Formula  Space group  System  Method  Density of states within about 0.4 eV of the Fermi level [states/eV per atom]
Pt5NiCu6  Immm  neutral Pt vacancy (site 3 of 3), 36-atom cell  MS-PBEl  1.147